Within RPBE on r2SCAN geometries, a recoiling B atom in BN (hexagonal BN structure, bonded to 3 N, 192-atom cell at 0 K, at r2SCAN+rVV10's lattice, kicked about 3° off [10-10], 59° from pointing at a bonded neighbour, on a line that passes 0.1 Å from the N atom 2.9 Å ahead, one trajectory after a recoil of 67.5 eV) (remark: not checked against measurements) is found to have a highest potential energy of any trajectory frame, referenced to the ideal crystal of 45.96 eV.